Formula & Symmetry & Case & Theory & Remark & Result \\
\hline
2H-germanium & - & - & PET-OMAD-S (machine-learned potential) & - & min. optical phonon freq. at Γ (imag. as negative) 59.75 cm^-1 \\
orthorhombic Ag1 Cu1 Sn8 & No. 21 & - & PBE & doubtful: the k-mesh, or the interpolation on it, may be too coarse & lattice constant a 6.658 angstrom; unit-cell edge length b 11.72 angstrom \\
trigonal C1 Si3 & No. 156 & - & PBE & without LO-TO splitting & ω$_{max}$(Γ) 697 cm^-1 \\
rhombohedral In2 N5 Sc3 & No. 166 & -2% uniaxial deformation along [0001] & PBEsol & - & theoretical E$_{g}$ 0.69 eV \\